{"compound": "wurtzite AlN", "system": "boron-nitrogen pair (B(Al)–N(i)), charge -1, Cs symmetry, local vibrational mode: the 2nd highest of 3", "method": "DFT (r2SCAN)", "fractional contribution to the kinetic energy of the mode from one nitrogen atom located 1.49 Å from the defect nitrogen": 0.40, "fraction of the mode's kinetic energy localized on the defect's N atom": 0.26, "fraction of the mode's kinetic energy localized on the defect's B atom": 0.20, "mode kinetic energy fraction on N at 1.65 Å from the defect's B": 0.03, "angle between the c axis and the displacement of the defect N atom [°]": 12}